First-principles data

Formula; Case; Theory; Remark; Result
W_Zn with added H near the a-Al2O3/a-InGaZn4O7 interface; 0.0 Å into the amorphous Al2O3 from interface 1; TASK; "one site in one model; shallow levels aren't counted; the passivant doesn't stay bonded at the defect; includes a wider rearrangement of the stack; its depth differs with its charge"; "stable charge with the Fermi level at the VBM of amorphous InGaZn4O7 5 e; stable charge with the Fermi level at the CBM of amorphous InGaZn4O7 2 e"
substitutional N on an O site near the amorphous HfO2/amorphous InGaZn4O7 interface; 6.7 Å into the amorphous InGaZn4O7 from interface 1; HISS; "one site in one model; shallow levels aren't counted; includes a wider rearrangement of the stack; a more oxidized form may be more stable; its depth differs with its charge"; stable charge with the Fermi level at the VBM of amorphous InGaZn4O7 5 e